{"formula": "the gas-phase ion-pair formation e⁻ + GaCl2(dmp) → GaCl2⁻ + dmp⁺ (rearranged) + e⁻", "case": "dmp: 3-dimethylaminopropyl", "xc": "ωB97M-V//ωB97X-D3(BJ)", "remark": "not checked against measurements", "0 K thermochemical threshold energy [eV]": 6.00}
{"formula": "an isolated pair of neutral P and Br atoms", "case": "lowest electronic state found, spin-unrestricted", "xc": "scalar-relativistic PBE0", "remark": "unlike r2SCAN's", "twice the total spin projection (2S_z) at 0.6 Å": 2}
{"formula": "polar orthorhombic (Pca21) ZrO2 with Ce on 18.8% of the cation sites", "case": "stress-free, one quasi-random Zr26Ce6O64 cell, uniform polarization reversal through the tetragonal structure", "xc": "PBEsol", "remark": "the same calculation in r2SCAN+rVV10 missed its lab check; real films switch at far lower fields", "forward-switching intrinsic Ec, from the steepest gradient of the energy–polarization path [MV/cm]": 5.2, "theoretical intrinsic coercivity from the steepest slope of the polarization-reversal path, backward [MV/cm]": 5.3}
{"formula": "2-atom In cluster on the Ru(0001) surface", "case": "lowest total energy among the structures sampled, no cluster-surface reaction", "xc": "r²SCAN+rVV10", "remark": "this method missed its lab check; the program warned about an electronic state", "energy released per atom when isolated adatoms aggregate into the cluster (positive if exothermic) [eV]": 0.03, "energy required to detach a single atom from the cluster onto the bare surface as an isolated adatom [eV]": 0.05, "Eb = (E_slab + n E_atom − E_cluster/slab)/n [eV]": 3.55}
{"formula": "bare W(110)", "case": "reaction Hf(NO3)4 → HfN4O12* (with its ring open) at a full inhibitor layer of bis(dimethylamino)dimethylsilane (bound by SiMe2(NMe2)2 → SiC4H12N* + C2H6N*; 1.3 per nm²), 1.48 nm² cell, gas at 10 Pa", "xc": "transition-state theory on r²SCAN+rVV10", "remark": "not checked against measurements; a product has no bond to the surface, and might desorb; other bonds change too; with estimated vibrations", "log10(k_rev/s⁻¹) at 250 °C": -59.5}
{"formula": "interstitially C-doped 31° (-5 -3 4)/(-3 2 1) asymmetric GB in theta-phase CuAl₂", "case": "stability rank 3 (of 95 sites, from the most stable down) by ML interatomic potential, 0.91 solute atoms per nm² of area", "xc": "r2SCAN", "nearest-neighbour C–Al spacing (minimum) [Å]": 2.02, "Voronoi polyhedron volume of the C impurity [Å3]": 9.8}
{"formula": "thermal ALD growth of Al₃Ta on the aluminum-terminated (110) surface of Al₃Ta by alternating exposures to TaI₅ (first) and Al(CH₃CH(CH₂)CH₃)3 (second)", "case": "doses: 10 Pa for 2 s then 100 Pa for 10 s, with 5 s purges", "xc": "a mean-field microkinetic model on r²SCAN+rVV10//rev-vdW-DF2 (worse than guessing on published processes)", "remark": "this model missed its lab check; growth from the precursor alone may be false; saturation is unsure, as dense layers rebuild the surface; the cycles deposit an excess of the co-reactant's metal, off the film's composition; the amount may depend on the film's assumed reach; the co-reactant alone keeps depositing its own metal; the outcome rests on a by-product's vapour pressure, which is very unsure", "net per-cycle Al growth at 200 °C [atoms/nm²]": 3300, "net per-cycle Ta growth at 200 °C [atoms/nm²]": 2.4}
{"formula": "bare Si₀.₇₅Ge₀.₂₅(001)-2×1 surface, epitaxially strained to silicon (−1.0%)", "case": "reaction P (adatom) + Si (top layer) → P (top layer) + Si (adatom) (an adatom's exchange into the top layer), 2.36 nm² supercell", "xc": "r²SCAN+rVV10", "remark": "not checked against measurements; one random arrangement of the alloy", "barrier height [eV]": 1.22, "energy barrier of the reverse step [eV]": 1.00, "energetic span of the reaction path (largest rise from any state to a later one) [eV]": 1.22}